Computed values

formula; symmetry; theory; distance to the next valence band [eV]
zircon-type YAsO4; -; DFT-r2SCAN; 0.03
monoclinic sodium holmium scandium selenide Na3HoSc2Se6; C2/m; DFT-r2SCAN; 0.00
trigonal thallium mercury iridium chloride TlHgIrCl6; P312; r2SCAN+rVV10; 0.10
orthorhombic barium magnesium germanide Ba3MgGe2; Ibam; DFT-r2SCAN; 0.10
tetragonal lithium technetium hydride Li4TcH5; I4/m; DFT-r2SCAN; 0.00
Tl2Mg3Br8; C2/m; r2SCAN+rVV10; 0.41
ThGeO4; I41/a; DFT-r2SCAN; 0.00
Tl2ZnSiSe4; I-42m; r2SCAN+rVV10; 0.52
monoclinic N3H; Cc; r2SCAN+rVV10; 0.00
orthorhombic strontium tin telluride SrSn2Te3; Pmc21; r2SCAN+rVV10; 0.08
orthorhombic barium calcium zinc sulfide BaCaZnS3; Cmcm; DFT-r2SCAN; 0.00
Li2Ba4Cd3P6; Cmcm; r2SCAN+rVV10; 0.00
monoclinic Cd2Na3SbS6; C2/m; DFT-r2SCAN; 0.01
cubic Rb2GeF6; Fm-3m; DFT-r2SCAN; 0.00
rhombohedral cesium radium bromide Cs6RaBr8; R-3; r2SCAN+rVV10; 0.00
rhombohedral lead zirconium titanium oxide Pb2ZrTiO6; R3; DFT-r2SCAN; 0.00